First-principles data

| crystal | space group | theory | bulk modulus B0 [GPa] |
|---|---|---|---|
| Ta4FeNiO12 | Cmmm, orthorhombic | r2SCAN+U | 208 |
| VErB4 | Pbam, orthorhombic | DFT-r2SCAN | 221 |
| Ni4Sc3Ge2Si2 | Immm, orthorhombic | DFT-r2SCAN | 145 |
| LiSr3SbO6 | R-3c | DFT-r2SCAN | 99 |
| Mg2La6ON | Fm-3m, cubic | r2SCAN+rVV10 | 60 |
| Ca2SrTeO6 | P21/c, monoclinic | DFT-r2SCAN | 108 |
| Sr2RhPtGa4 | Amm2 | DFT-r2SCAN | 63 |
| IrNiCoFe | Pmmm, orthorhombic | DFT-r2SCAN | 219 |
| VAgAsO6 | C2/c, monoclinic | DFT-r2SCAN | 109 |
| K3PdH5 | P4/mbm | DFT-r2SCAN | 19 |
| Al5CoY | P4/mmm, tetragonal | DFT-r2SCAN | 100 |
| Fe6TaP4 | P-6m2, hexagonal | DFT-r2SCAN | 156 |
| Al2Mg5Ca6Si11O36 | P1, triclinic | DFT-r2SCAN | 121 |
| ScZrNi4Ga2 | P-6m2 | DFT-r2SCAN | 148 |
| Zr4ScS8 | R-3m, rhombohedral | DFT-r2SCAN | 66 |
| ScSmSi | I4/mmm, tetragonal | DFT-r2SCAN | 75 |